We ran r2SCAN+rVV10 on FrGdS2 (francium gadolinium sulfide) (R-3m, #166) and found that its total magnetic moment per atom is 0.00 μB per atom.
We ran DFT-r2SCAN on Sr2MgCu2 (Immm) and found that its total magnetic moment per atom is 0.06 μB per atom.